First-principles data

We ran PBE0-D3(BJ) on r2SCAN+rVV10 geometries on one Xe atom in GeSe2 (amorphous) (site of lowest insertion energy in one supercell, nearest atom of the unperturbed glass 3.31 Å from its center, tightest contact Xe–Se 3.61 Å) (remark: not checked against measurements; a learned potential made the glass) and found that its insertion energy (from the gas phase, negative when bound) is -0.22 eV.

When B trapped at a vacancy of Nb in Nb4N3 (niobium nitride) (space group I4/mmm) (lowest of the inequivalent Nb sites, B coordinated by 5 Nb, vacancy formation included, B from B2H6 releasing H2, removed Nb referenced to the pure element) is calculated with PBEsol on rescaled r2SCAN geometries (remark: not checked against measurements; a site further from the vacancy may bind it more), the energy of solution ΔE_sol (ZPE not included) is 1.23 eV and the zero-point-corrected dissolution energy (zero-point term from r²SCAN) is 0.91 eV.

When Zn on Si's site in Mo3Si (space group Pm-3n) is calculated with RPBE on r2SCAN geometries (remark: not checked against measurements), the solution energy of Zn relative to bulk Zn and bulk Si is 1.15 eV.

We ran RPBE on rescaled r2SCAN geometries on P trapped at a vacancy of Ti in TiN (titanium nitride) (space group Fm-3m) (P neighboring 3 N, incl. Ti vacancy formation, μ_P from PH3 with H2 as product, μ_Ti from pure Ti) (remark: not checked against measurements) and found that its energy of solution ΔE_sol (ZPE not included) is 5.83 eV and its zero-point-corrected dissolution energy (zero-point term from r²SCAN) is 5.67 eV.

When Zr incorporated on the Mo sublattice (Zr_{Mo}) in Mo2C (molybdenum carbide) (space group Pbcn) (chemical potentials bounded by the elemental phases or spontaneous vacancy formation, competing compounds not considered) is calculated with optB86b-vdW on r2SCAN geometries (remark: not checked against measurements), the solution energy of Zr under Mo-rich conditions, relative to bulk Zr is -0.85 eV and the solution energy of Zr under C-rich conditions, relative to bulk Zr is -1.13 eV.

We ran PBEsol on r2SCAN geometries on Co on Ni's site in Ni3Si (space group Pm-3m) (rich limits set by the pure elements or spontaneous vacancies, ignoring other compounds) (remark: not checked against measurements) and found that its solution energy of Co under Ni-rich conditions, relative to bulk Co is 0.34 eV and its solution energy of Co under Si-rich conditions, relative to bulk Co is -0.36 eV.

We ran PBEsol on r2SCAN geometries on Pd on Ta's site in TaB2 (space group P6/mmm) (remark: not checked against measurements) and found that its solution energy of Pd relative to bulk Pd and bulk Ta is 2.50 eV.

We ran optB86b-vdW on r2SCAN geometries on Sn incorporated on the B sublattice (Sn_{B}) in TiB2 (titanium boride) (space group P6/mmm) (remark: not checked against measurements; may not be converged with the cell's size) and found that its solution energy of Sn relative to bulk Sn and bulk B is 8.74 eV.

We ran optB86b-vdW on r2SCAN geometries on Sc on Ti's site in Ti2N (space group P42/mnm) (rich limits set by the pure elements or spontaneous vacancies, ignoring other compounds) (remark: not checked against measurements) and found that its solution energy of Sc under Ti-rich conditions, relative to bulk Sc is 0.43 eV and its solution energy of Sc under N-rich conditions, relative to bulk Sc is -1.75 eV.

We ran r²SCAN on Re incorporated on the Nb sublattice (Re_{Nb}) in NbN (niobium nitride) (space group P-6m2) (remark: not checked against measurements) and found that its solution energy of Re relative to bulk Re and bulk Nb is 2.86 eV.

When Fe incorporated on the Mo sublattice (Fe_{Mo}) in MoC (molybdenum carbide) (space group P-6m2) is calculated with PBEsol on r2SCAN geometries (remark: not checked against measurements), the solution energy of Fe relative to bulk Fe and bulk Mo is 1.62 eV.

We ran optB86b-vdW on r2SCAN geometries on Ga incorporated on the Si sublattice (Ga_{Si}) in TaSi2 (tantalum silicide) (space group P6_222) (remark: not checked against measurements) and found that its solution energy of Ga relative to bulk Ga and bulk Si is 0.33 eV.

We ran PBEsol on r2SCAN geometries on Fe incorporated on the Ta sublattice (Fe_{Ta}) in TiTaN2 (titanium tantalum nitride) (space group I4_1/amd) (ordered alloy) (remark: not checked against measurements) and found that its solution energy of Fe relative to bulk Fe and bulk Ta is 2.38 eV.

We ran optB86b-vdW on r2SCAN geometries on Pd incorporated on the Nb sublattice (Pd_{Nb}) in NbAl3 intermetallic (space group I4/mmm) (chemical potentials bounded by the elemental phases or spontaneous vacancy formation, competing compounds not considered) (remark: not checked against measurements) and found that its solution energy of Pd under Nb-rich conditions, relative to bulk Pd is 0.54 eV and its solution energy of Pd under Al-rich conditions, relative to bulk Pd is -1.14 eV.

When In incorporated on the Si sublattice (In_{Si}) in CoSi2 (cobalt silicide) (space group Fm-3m) is calculated with PBEsol on r2SCAN geometries (remark: not checked against measurements; may not be converged with the cell's size), the solution energy of In relative to bulk In and bulk Si is 2.21 eV.

We ran r²SCAN on K incorporated on the Si sublattice (K_{Si}) in Pd2Si (palladium silicide) (space group P-62m) (energetically preferred site among the inequivalent ones) (remark: not checked against measurements) and found that its solution energy of K relative to bulk K and bulk Si is 3.35 eV.